formula, symmetry, system, measured, functional, remark, result
magnesium germanium nitride, "R-3m, rhombohedral", -, -, PBEsol, -, lattice constant a 2.965 Å; lattice constant c 14.93 Å
Ga3Al2As5, Imm2, -, "Al0.40Ga0.60As (alloy, F-43m): band gap 1.92 eV (film, 296 K, band-edge photoluminescence peak energy, composition by AES)", RPBE, -, computed smallest direct gap 0.840 eV
PbSr2BaO, "P4/mmm, tetragonal", -, -, PBE, doubtful, density 5.924 g/cm³; lattice constant c 5.409 Å; mean distance from Ba to its 2 nearest neighbours 2.705 Å
MnCuSb, "I-4m2, tetragonal", "Ge at the Sb position, on 1 of 8 sublattice sites", -, PBEsol, -, substitution energy 0.07 eV
HfCs2S3, "P2_1/m, monoclinic", "(010) face, 7.7 Å thin film", -, PET-OMAD-S+D3(BJ) (machine-learned potential), -, surface energy 0.45 J/m2
NbW2V3C3, R3, -, -, PBEsol, -, density of states within about 0.4 eV of the Fermi level 0.467 states/eV per atom; energy of mixing from NbVC and WVC in the P3m1 structure -13.87 meV/atom
Ga2BaAs2, "P2_1/c, monoclinic", "(010) face, 9.9 Å thin film", -, HSE06@PBE, -, computed band gap 1.17 eV
germanium phosphide, -, 2D form, -, PBE+D3, -, ionization potential 5.87 eV
Cu2SrO2, "I4_1/amd, tetragonal", "N at the O position, with 12.5% nitrogen", -, PBE, -, net spin moment of the cell 1 μB; largest spin moment on one atom 0.255 μB
PdTeSe, P3m1, "neutral Pd vacancy, 27-atom cell, from the pure elements", -, PBE, -, formation energy 1.34 eV
ordered Ge0.375Sn0.375Si0.25, "Cm, monoclinic", -, -, PBEsol, -, mean distance from Si to its 4 nearest neighbours 2.542 Å; mean distance from Sn to its 4 nearest neighbours 2.610 Å
GaAl3Te3Se, "Immm, orthorhombic", -, -, r²SCAN, -, formation energy -0.28 eV/atom
ZnCdMgO3, "P3m1, trigonal", "(11-20) face, 9.4 Å thin film", -, PBE, -, ionization potential 5.09 eV
Pb3Si2C, "I-4m2, tetragonal", "(100) face, 6.2 Å thin film", -, PW91, -, computed band gap 0.00 eV
rutile germanium dioxide, "P4_2/mnm, tetragonal", "(110) face, 6.3 Å thin film", -, rigid-ion Morse (force field), -, surface energy 1.76 J/m2
Hf3SSe5, "Cm, monoclinic", "2D form, N = 2 layers", -, PET-OMat-S+D3(BJ) (machine-learned potential), -, cleavage energy 0.44 J/m2